DFT results

crystal	space group	system	functional	result
antifluorite lithium sulphide	-	-	HSE06@PBE	calculated widest gap near the Fermi level 4.306 eV; calculated gap between filled and empty levels 4.306 eV
Au2GaTe3(010) surface	Cc	13.1 Å thick film	r²SCAN	density of states within about 0.2 eV of the Fermi level 0.498 states/eV per atom
TiSn3S6Se2	R-3m	Sb substituting for Se, 1 in 4	PBEsol	reflectance at 589 nm 34.64 %; refractive index at 589 nm 3.042; extinction coefficient at 589 nm 1.510; refractive index at 193 nm 1.547; extinction coefficient at 193 nm 2.202
Cd2ZnTe3(010) surface	Cc	20.2 Å thick film	r2SCAN+D3(BJ)-ATM	electron affinity 3.90 eV
Ca2PtLi	Cm	-	HSE06	volume 28.1 Å³/atom
Cu2Al2STe3	C2	-	r²SCAN	hole mass (harmonic mean over directions) 0.357 m_e; shear modulus (Hill average) 29.41 GPa; Young's modulus (Hill average) 76.17 GPa; Poisson's ratio (Hill average) 0.295; longitudinal speed of sound in a polycrystal 4.505 km/s; transverse speed of sound in a polycrystal 2.430 km/s
Ni5SnSe2	I4/mmm	two-dimensional (2D) nanosheet, 2-layer	LDA	density of states within about 0.2 eV of the Fermi level 0.561 states/eV per atom
Ti6PtSn2	P-62m	neutral native Ti interstitial (Ti(i)), periodic cell with 27 atoms	r²SCAN	density of states within about 0.4 eV of the Fermi level 0.958 states/eV per atom